Simulation summary

NbNi3Si4 (space group R3, #146)
functional: PBEsol
near-Fermi-level density of states (DOS, window half-width ≈ 0.2 eV): 0.504 states/eV per atom
shear modulus (VRH average): 60.69 GPa
Hill-averaged Young's modulus: 163.2 GPa
elastic stiffness coefficient c11: 251.0 GPa
elastic stiffness coefficient c12: 130.7 GPa
elastic stiffness coefficient c13: 133.3 GPa

Fe2Rh (space group Fd-3m, #227)
functional: r2SCAN
calculated bandgap: 0.0 eV